We ran ωB97M-V/SMD//B3LYP-D4 on the intermediate of HF-mediated Zr-N bond scission in Zr(OH)3-NHZr(OH)3 (cluster model of the surface oxide on Zr nitride) in water (3 further explicit waters, etchant at 1 mol/L, a path on which the metal first binds the new group; at this point: with the bond whole and a new group other than water on the metal) and found that its Wiberg bond order (WBO) of the zirconium–nitrogen bond to the leaving group is 0.39.